First-principles data

According to r2SCAN molecular dynamics, one impact of a neutral 25 eV Xe atom on initially bare Si(100), with buckled dimers (p(2×2)), after adding 13.5 F per nm² (incident along the normal, aimed at a point 0.1 Å from the highest Si atom, on a line that passes 1.30 Å from F 0.8 Å above the top and 1.50 Å from F 0.6 Å above the top, slab at 0 K) (remark: not checked against measurements; the slab is thin for this impact; one trajectory, not a mean) has a number of the slab's bonds left broken (between the atoms that remain, after relaxing) of 3 and a number of new bonds in the slab (between the atoms that remain, after relaxing) of 8.
At the r2SCAN molecular dynamics level, one impact of a neutral 50 eV Ar atom on α-quartz SiO₂(0001), 9.7 geminal silanols/nm², after OH → F exchange of 6.3 per nm² (incident along the normal, on a line that passes 0.42 Å from F at the top and 1.70 Å from H 0.1 Å below the top, slab at 0 K) (remark: not checked against measurements; a longer run might end differently; one trajectory, not a mean) shows a number of the slab's bonds left broken (between the atoms that remain, after relaxing) of 0.00 and a number of new bonds in the slab (between the atoms that remain, after relaxing) of 0.00.